Computed values

Within r²SCAN on HSE06 geometries, a Si dopant on a B site (Si(B)) in h-boron nitride (at the measured lattice, charge 0, spin 1/2, about C3v symmetry, nucleus: B with 3 N at 1.45 Å, 4.05 Å from the atom with the most spin, mean of 3 alike) is found to have a nuclear quadrupole coupling constant of ¹¹B of 3.75 MHz and a spin density integrated over the atom's Voronoi cell of 0.001 electrons.